Task: estimate the DFT-PBEsol result for Ti6CoSe2 [P-62m].
Answer: frequency of the lowest Γ-point optical mode (negative values denote imaginary frequencies) 148.5 cm-1

Q: What does PET-OMat-S (machine-learned potential) give for Pb<sub>4</sub>CdS<sub>5</sub> [I4/m] (remark: without LO-TO splitting)?
A: The ω<sub>max</sub>(Γ) is 216 cm-1.

Q: What does TM give for the (10-10) surface plane of FrKI<sub>2</sub> [R-3m] (slab thickness = 9.0 Å)?
A: The electron affinity (EA) is 2.46 eV.

Q: What does DFT-HSE06 give for the (100) surface plane of MgAg<sub>3</sub>ZnGa [P2<sub>1</sub>/m] (slab thickness = 14.8 Å) (remark: doubtful: it includes the strain energy of another functional's geometry)?
A: The surface energy γ is 0.94 J/m^2.

Task: estimate the DFT (LDA) result for the (110) surface plane of Nb<sub>3</sub>V [Fm-3m] (slab thickness = 9.1 Å).
Answer: electronic DOS in a window of about ±0.2 eV centered on the Fermi energy 1.454 states/eV per atom

Task: estimate the BEEF-vdW result for the (010) surface of PtAg3 [C2/m] (5.7 Å film).
Answer: electronic DOS in a window of about ±0.2 eV centered on the Fermi energy 0.270 states/eV per atom

Q: What does HISS give for neutral hydrogen at an interstitial site in CuCoCr<sub>4</sub>S<sub>8</sub> [F-43m] (simulation box of 28 atoms)?
A: The total spin magnetic moment of the cell is 27 Bohr magnetons and the highest spin moment of any atom is 3.025 Bohr magnetons.

Q: What does DFT-r2SCAN give for a sulfur dopant on a phosphorus site (site 1 of 3) in Ta<sub>5</sub>NbAs<sub>3</sub>P<sub>3</sub> [P3m1] (1 of 9 replaced)?
A: The unit-cell parameter a is 3.362 Å, the length of lattice vector c is 20.30 Å, the average distance from the dopant site to its 6 nearest neighbors is 2.536 Å and the change in cell volume per atom is -0.189 %.